Formula & Space group & Case & Theory & Remark & Result \\
\hline
CaAu$_{2}$In & Fm-3m, no. 225 & neutral Au-on-In antisite defect (AuIn), 32-atom cell, from the pure elements & MACE-MPA-0 (machine-learned potential) & - & energy of formation 0.26 eV \\
Al$_{3}$GaS$_{4}$I$_{4}$ & Cm, no. 8 & - & HSE06+D3(BJ) & - & electron band mass 0.45 m_0 \\
CsK2At3 & P-3m1 & (10-10) surface, 18.1 Å film & HSE06 & - & IP 5.03 eV \\
GaAl5P3As3 & Pm & neutral As vacancy (site 1 of 3), 24-atom cell & PBEsol+D3(BJ) & doubtful & total magnetic moment per cell 0.000 μB; maximum local spin moment 0.000 μB \\
CoCu3Al6 & P3m1 & Hg substituting for Al (site 6 of 6), 1 in 18 & HSE06 & doubtful: it includes the strain energy of another functional's geometry & ΔE$_{sub}$ 0.90 eV \\
ordered Rb$_{2}$S$_{0.5}$Se$_{0.5}$ & R-3m, no. 166 & (11-20) facet, 8.3 Å film & PBEsol & - & IP 3.40 eV \\
Sr$_{2}$Ag$_{6}$In & P-3m1, no. 164 & - & r2SCAN & - & density of states within about 0.4 eV of the Fermi energy 0.395 states/eV per atom \\
LiTl2TiCl6 & R-3 & (10-10) surface, 6.0 Å film & LDA & - & density of states within about 0.2 eV of the Fermi energy 0.581 states/eV per atom; degree of spin polarisation around E$_{F}$ 100 %; maximum local spin moment 0.810 μB \\
TiSiC$_{2}$ & P-4m2, no. 115 & neutral H interstitial defect (H$_{\mathrm{i}}$), 32-atom cell, from the pure elements & MS-PBEl & doubtful: it includes the strain energy of another functional's geometry & energy of formation 0.90 eV \\
Ti$_{3}$MoIr & Cmcm, no. 63 & (001) facet, 6.6 Å film & PBEsol & - & E$_{vac}$ − E$_{F}$ 4.56 eV \\
VCrPd$_{14}$ & P4/mmm, no. 123 & neutral Pd vacancy defect (Va$_{\mathrm{Pd}}$) (site 5 of 5), 32-atom cell & r2SCAN & - & mean outward relaxation of the nearest neighbours around the defect -0.049 Å; largest displacement of a host atom 0.108 Å \\
Sr$_{4}$Ca$_{2}$Pt$_{3}$Li$_{3}$ & P1, no. 1 & - & PBEsol & - & E$_{form}$ -0.45 eV/atom \\
Hf$_{2}$NiAg$_{3}$ & P4mm, no. 99 & (110) facet, 9.7 Å film & r2SCAN & doubtful & E$_{vac}$ − E$_{F}$ 4.46 eV \\
Sr2CaI6 & - & Te substituting for I (next to 2 Ca and 1 Sr) in a sheet, 1 in 18 & TASK & - & total magnetic moment per cell 1 μB; maximum local spin moment 0.458 μB \\
Ba$_{2}$VO$_{4}$ & P2$_{1}$/c, no. 14 & - & CAM-B3LYP & - & calculated largest energy gap near the Fermi level 5.964 eV; calculated energy gap between occupied and unoccupied states 5.964 eV; maximum local spin moment 0.757 μB \\
Y$_{2}$PtTe & - & (11-20)-oriented film, about 12 Å thick (on the ordered crystal's own axes), with Pd for the outermost Pt & PBEsol & - & average nearest-neighbor distance 2.830 Å; thickness between the outermost atoms 10.72 Å; distance from a substituent to the closest unsubstituted atom of the slab 2.769 Å \\
Ba$_{2}$Zn$_{2}$O$_{2}$SeTe & P3m1, no. 156 & N atom occupying a Se lattice site (NSe), 1 in 4 & PBEsol & - & ΔE$_{sub}$ 3.81 eV \\
zinc-blende GaN & F-43m & Cr substituting for Ga, 1 in 27 & DD-r²SCANH & - & total magnetic moment per cell 3 μB; maximum local spin moment 2.541 μB \\
SnGe3S2Te2 & Pm & Pb substituting for Ge (next to 1 S), 1 in 12 & r2SCAN & doubtful: it includes the strain energy of another functional's geometry & ΔE$_{sub}$ -0.77 eV \\
Ba$_{2}$Mg$_{6}$Sn$_{3}$ & P-62m, no. 189 & (10-10) facet, 7.6 Å film & PBEsol & - & density of states within about 0.2 eV of the Fermi energy 0.372 states/eV per atom \\
Sc3TiCo16Au4 & P-43m & - & SevenNet-0 (machine-learned potential) & - & E$_{form}$ -0.19 eV/atom \\
Cu$_{6}$ZnCdSn$_{4}$O$_{12}$ & I4mm, no. 107 & - & rev-vdW-DF2 & doubtful: the cell and its end members may not have kept one structure & E$_{mix}$ (ref. Cu$_{3}$CdSn$_{2}$O$_{6}$ and Cu$_{3}$ZnSn$_{2}$O$_{6}$, both P4mm) -0.600 meV atom⁻¹ \\
Hf$_{4}$Mn & I4/m, no. 87 & (110) facet, 10.9 Å film & HSE06 & - & calculated band gap 0.00 eV \\
damiaoite (PtIn$_{2}$) & - & Co atom occupying an In lattice site (CoIn), 1 in 16 & HSE06 & - & ΔE$_{sub}$ 1.01 eV \\
CsAuTe & - & (001)-oriented film, about 14 Å thick, with K for the outermost Cs & HSE06 & - & calculated band gap 1.79 eV \\
epsilon-gallium selenide & - & Cd atom occupying a Se lattice site (CdSe) (site 2 of 2), 1 in 16 & HSE06+D3(BJ) & doubtful & ΔE$_{sub}$ 3.48 eV \\
Y6Ge2Se3S & P-1 & neutral S-on-Ge antisite, 36-atom cell, from the pure elements & r2SCAN & - & energy of formation -2.12 eV \\
Zr$_{2}$S$_{3}$ & R-3, no. 148 & (11-20) facet, 12.3 Å film & vdW-DF3-opt2 & doubtful: it includes the strain energy of another functional's geometry & surface energy 0.99 J/m² \\
TaNbWSi$_{6}$ & Fmm2, no. 42 & - & MACE-MPA-0 (machine-learned potential) & without LO-TO splitting & highest phonon wavenumber at q = 0 (without LO–TO splitting) 385 cm⁻¹ \\
Fe5Co4Pd & P4/m & - & r2SCAN & - & calculated band gap 0.00 eV \\
Cs$_{3}$RbGe$_{2}$Cl$_{6}$Br$_{2}$ & Amm2, no. 38 & - & r2SCAN & - & calculated band gap 1.81 eV \\
Se & Pm-3m & I substituting for Se, 1 in 32 & HSE06 & - & density of states within about 0.4 eV of the Fermi energy 0.447 states/eV per atom \\